| compound | space group | system | functional | remark | hole conductivity effective mass (directional harmonic mean) [m₀] |
|---|---|---|---|---|---|
| Li$_{4}$NaF$_{5}$ | I4/mmm | strained +1.12% in shear between [001] and [100] | PBEsol | doubtful | 2.249 |